| Compound | Symmetry | Functional | Wavenumber of the lowest-lying optical phonon at the Brillouin zone centre (negative if imaginary) [1/cm] |
|---|---|---|---|
| H5NF2 | Imm2 | vdW-DF3-opt1 | 100.4 |